DFT (PBE) gives TaNb4N5 (P-6m2) a near-Fermi-level density of states (DOS, window half-width ≈ 0.4 eV) of 0.118 states/eV per atom. r2SCAN meta-GGA gives a magnesium-for-nickel substitution (MgNi) (6-fold site) in Ni3S4 (I41/amd) (sublattice concentration 1/12) a near-Fermi-level density of states (DOS, window half-width ≈ 0.4 eV) of 0.516 states/eV per atom. DFT-LDA predicts that a neutral silicon antisite on the molybdenum site (SiMo) in WMoSi4 (Cmmm) (48 atoms/cell) has a near-Fermi-level density of states (DOS, window half-width ≈ 0.4 eV) of 0.252 states/eV per atom. AM05 predicts that PbSi5Ge6 (P3m1) has a near-Fermi-level density of states (DOS, window half-width ≈ 0.4 eV) of 0.138 states/eV per atom. revTPSS predicts that a gold-for-iridium substitution (AuIr) (site 1 of 2) in Ir3Co5 (Fmm2) (doped with 16.7% Au, biaxially strained by -3.6% in the (100) plane ({11-20} in parent hexagonal indices)) has a near-Fermi-level density of states (DOS, window half-width ≈ 0.4 eV) of 1.074 states/eV per atom, a spin polarization near the Fermi level of -17.65 %, a total spin magnetic moment of the cell of 17.39 μ_B and a largest local spin magnetic moment μ_spin of 1.774 μ_B. LAK predicts that Mn2Fe4CoNi (P4mm) has a near-Fermi-level density of states (DOS, window half-width ≈ 0.4 eV) of 0.519 states/eV per atom, a spin polarization near the Fermi level of -52.14 % and a largest local spin magnetic moment μ_spin of 3.505 μ_B. DFT (PBE) predicts that an oxygen-for-nitrogen substitution (ON) (next to 1 Hf and 5 Zr) in HfZr3CN3 (I4mm) (x_O = 16.7%) has a near-Fermi-level density of states (DOS, window half-width ≈ 0.4 eV) of 0.281 states/eV per atom. DFT (PBE) gives Ta2SiGe (Imm2) a near-Fermi-level density of states (DOS, window half-width ≈ 0.4 eV) of 0.430 states/eV per atom. DFT (PBE) predicts that Ti4FeCo5Ga2 (Amm2) has a near-Fermi-level density of states (DOS, window half-width ≈ 0.4 eV) of 1.243 states/eV per atom, a spin polarization near the Fermi level of -10.58 %, a largest local spin magnetic moment μ_spin of 1.772 μ_B and an energy of mixing ΔE_mix (reference states: Ti2Fe3Ga and Ti2Co3Ga, both in space group P63/mmc) of 8.687 meV atom⁻¹. r2SCAN+rVV10 predicts that WSnS2Se2 (P3m1) has a near-Fermi-level density of states (DOS, window half-width ≈ 0.4 eV) of 0.147 states/eV per atom. r2SCAN+SOC gives SnGe2 (P3m1) a near-Fermi-level density of states (DOS, window half-width ≈ 0.4 eV) of 0.056 states/eV per atom. DFT (PBE) gives a zirconium-for-scandium substitution (ZrSc) in ScTaMo4 (F-43m) (sublattice concentration 1/4) a near-Fermi-level density of states (DOS, window half-width ≈ 0.4 eV) of 0.588 states/eV per atom. DFT-LDA predicts that Sn2Ge3Si3 (R3m) has a near-Fermi-level density of states (DOS, window half-width ≈ 0.4 eV) of 0.062 states/eV per atom. PBE+D3(BJ) predicts that an indium-for-tungsten substitution (InW) in TaWSe4 (P-6m2) (sublattice concentration 1/4) has a near-Fermi-level density of states (DOS, window half-width ≈ 0.4 eV) of 0.622 states/eV per atom. PBE+D3(BJ) predicts that a neutral sulfur antisite on the molybdenum site (SMo) (site 1 of 2) in TiMo2TaS8 (Pmm2) (24 atoms/cell) has a near-Fermi-level density of states (DOS, window half-width ≈ 0.4 eV) of 0.459 states/eV per atom. WC gives Zr substituting for Hf in HfTi2NbN4 (C2/m) (25% Zr) (remark: doubtful: a reported test of magnetic order or of stability may not show what is said of it) a near-Fermi-level density of states (DOS, window half-width ≈ 0.4 eV) of 0.383 states/eV per atom. DFT (PBEsol) gives Ge (Ia-3) a near-Fermi-level density of states (DOS, window half-width ≈ 0.4 eV) of 0.209 states/eV per atom. r2SCAN meta-GGA gives Li (Im-3m) a near-Fermi-level density of states (DOS, window half-width ≈ 0.4 eV) of 0.439 states/eV per atom. DFT (PBEsol) gives B2 MgTl (Pm-3m) a near-Fermi-level density of states (DOS, window half-width ≈ 0.4 eV) of 0.386 states/eV per atom. DFT (PBE) gives Zr6NiTe2 (P-62m) a near-Fermi-level density of states (DOS, window half-width ≈ 0.4 eV) of 0.705 states/eV per atom. r2SCAN meta-GGA gives Sn substituting for Ti in δ-TiH2 (Fm-3m) (1 in 16) a near-Fermi-level density of states (DOS, window half-width ≈ 0.4 eV) of 0.460 states/eV per atom. DFT-LDA gives Mg5Al3 (C2) a near-Fermi-level density of states (DOS, window half-width ≈ 0.4 eV) of 0.426 states/eV per atom. DFT (PBEsol) predicts that a boron-for-nitrogen substitution (BN) in Hf2Mo2CN (Cmmm) (sublattice concentration 1/4) has a near-Fermi-level density of states (DOS, window half-width ≈ 0.4 eV) of 0.601 states/eV per atom. DFT (PBE) gives CoIrNi2Si8 (R-3m) a near-Fermi-level density of states (DOS, window half-width ≈ 0.4 eV) of 0.209 states/eV per atom. revTPSS gives a gallium-for-germanium substitution (GaGe) in MoAlGe (P3212) (sublattice concentration 1/9) a near-Fermi-level density of states (DOS, window half-width ≈ 0.4 eV) of 0.463 states/eV per atom. r2SCAN meta-GGA predicts that SnSiGe2 (P3m1) (ε_biaxial = +2%, strain plane (0001)) has a near-Fermi-level density of states (DOS, window half-width ≈ 0.4 eV) of 0.071 states/eV per atom. DFT (PBE) gives a carbon-for-nitrogen substitution (CN) in Mn3SnN (R-3m) (sublattice concentration 1/6) a near-Fermi-level density of states (DOS, window half-width ≈ 0.4 eV) of 0.733 states/eV per atom, a total spin magnetic moment of the cell of 0.000 μ_B and a largest local spin magnetic moment μ_spin of 2.276 μ_B. DFT (PBEsol) gives RbKRhF6 (F-43m) (remark: doubtful) a near-Fermi-level density of states (DOS, window half-width ≈ 0.4 eV) of 0.466 states/eV per atom and a spin polarization near the Fermi level of -75.73 %. GFN1-xTB (tight binding) gives a phosphorus-for-carbon substitution (PC) (site 6 of 6) in MoSi5C6 (Cm) (sublattice concentration 1/18) a near-Fermi-level density of states (DOS, window half-width ≈ 0.4 eV) of 0.171 states/eV per atom. BLYP predicts that a hafnium-for-zirconium substitution (HfZr) in ZrCuSi2 (P4/nmm) (x_Hf = 12.5%) has a near-Fermi-level density of states (DOS, window half-width ≈ 0.4 eV) of 0.422 states/eV per atom. DFT (PBEsol) predicts that a neutral As vacancy in Ta5As4 (I4/m) (27-atom cell) has a near-Fermi-level density of states (DOS, window half-width ≈ 0.4 eV) of 0.395 states/eV per atom. PBE+D3(BJ) predicts that a neutral interstitial oxygen atom (O(i)) in ZrCl3 (P63/mcm) (24 atoms/cell) (remark: doubtful: the average over energy may be far from the value at the Fermi level itself, and can even change the other way) has a near-Fermi-level density of states (DOS, window half-width ≈ 0.4 eV) of 0.108 states/eV per atom.